DFT results

GeP3Rh6Sc (space group P-6, no. 174) by r2SCAN meta-GGA -> density 8.69 g/cm³, energy above competing phases 29 meV/atom, cohesive energy 5.52 eV/atom, states at Fermi level 0.44 per eV per atom
LiPSn (space group R-3m, no. 166) by r2SCAN+rVV10 -> density 4.25 g/cm³, energy above competing phases 10 meV/atom, cohesive energy 3.28 eV/atom, states at Fermi level 0.06 per eV per atom
PrAuCd (space group P-62m) by r2SCAN meta-GGA -> density 10.18 g/cm³, energy above competing phases -39 meV/atom, states at Fermi level 0.78 per eV per atom
elemental iron (space group Im-3m, no. 229), without spin polarization by r2SCAN meta-GGA -> density 9.16 g/cm³, cohesive energy 3.61 eV/atom, states at Fermi level 2.641 per eV per atom [expt.: Fe (Im-3m): cohesive energy 4.28 eV per atom (0 K); Fe (α bcc, Im-3m): density 7.9 g/cm³]